compound & symmetry & case & functional & remark & result \\
\hline
CrFeTe2 & P-3m1 & (11-20) surface, 6.0 Å film & DFT (LDA) & - & work function φ 4.44 eV \\
tetragonal InAlN$_{2}$ & I$\bar{4}$2d, tetragonal & (110) slab, 6.6 Å film & MACE-MPA-0 (machine-learned potential) & - & γ$_{surf}$ 1.67 J/m^2 \\
tetragonal Cu$_{2}$As & P4/nmm, tetragonal & (100) slab, 3.8 Å film & DFT-PBEsol & - & mean density of states in a window of roughly ±0.2 eV centred on E$_{F}$ 0.860 states/eV per atom \\
monoclinic HfGeZrTiO$_{8}$ & Pm, monoclinic & - & optB88-vdW & doubtful: it includes the strain energy of another functional's geometry & mixing enthalpy with respect to P2/m Hf$_{2}$ZrTiO$_{8}$ and P2/m Ge$_{2}$ZrTiO$_{8}$ 8.759 meV atom⁻¹ \\
orthorhombic Pb$_{2}$ZrTiO$_{6}$ & Imm2, orthorhombic & - & DFT-PBE & - & volume 13.9 Å3/atom \\
rhombohedral GeBiSbTe4 & R3m, No. 160 & two-dimensional (2D) nanosheet, 1-layer slab & DFT (LDA) & doubtful & E$_{vac}$ − E$_{CBM}$ 4.64 eV \\
monoclinic NiCuAl & Cm, monoclinic & - & EAM (force field) & doubtful: it relaxed to a cell whose proportions differ from the given one's by over 8% & bulk elastic modulus 70 GPa \\
eta-AuSn$_{4}$ & Ccce, orthorhombic & (001) slab, 13.3 Å film & DFT (LDA) & - & calculated band gap E$_{g}$ 0.00 eV \\